## trigonal Bi3Sc9N8 in P-3m1, trigonal
DFT (r2SCAN) results
formation enthalpy: -1.76 eV per atom